First-principles data

Calculations on GaAlAg₂Sc₂ (Amm2) with MACE-MPA-0 (machine-learned potential) (remark: doubtful: the cell and its end members may not have kept one structure) yield a ΔH_mix relative to ScAgGa (P6̄m2) and ScAgAl (P6̄m2) of -0.424 meV/atom.